Simulation summary

In2GaAl5N8 (P3m1) (-1.6% biaxial strain in the (0001) plane) was studied in PBE, where its electron effective mass equals 0.25 m_e.
Within rev-vdW-DF2, MoWS4 (P-6m2) ((0001) in-plane biaxial strain of +0.8%) (remark: doubtful) is found to have an electron effective mass of 0.69 m_e.
Pb3CdSe2Te2 (R3m) was studied in PBEsol, where its electron effective mass equals 0.17 m_e.
Within r2SCAN, Sc5In2N7 (C2/m) (under biaxial strain of -2.25% in the (001) plane, other dimensions fixed) is found to have an electron effective mass of 0.41 m_e.
HfSnGeSi3N8 (Pm) (at p = 6 GPa) was studied in PBEsol, where its electron effective mass equals 0.43 m_e.
Within PBE, MgSn5O6 (Cm) (uniaxially strained by +2.4% along [010], zero transverse strain) (remark: doubtful) is found to have an electron effective mass of 0.48 m_e.
Within RPBE, HfWO5 (Pmn2_1) (under biaxial strain of +2% in the (010) plane, other dimensions fixed) is found to have an electron effective mass of 0.75 m_e.
GaInO3 (R32) was studied in r2SCAN, where its electron effective mass equals 0.21 m_e.
Within PBE, ScTaO4 (P2_1) (-0.5% uniaxial deformation along [100]) is found to have an electron effective mass of 2.20 m_e.
Ga3AlN4 (Pm) ((001) in-plane biaxial strain of -2%) was studied in PBE+D3, where its electron effective mass equals 0.22 m_e.
Na4SnS4 (P-42_1c) (uniaxially strained by +2% along [110], zero transverse strain) was studied in LDA, where its electron effective mass equals 0.28 m_e.
Within GLLB-SC, ScInN2 (Pna2_1) is found to have an electron effective mass of 0.46 m_e.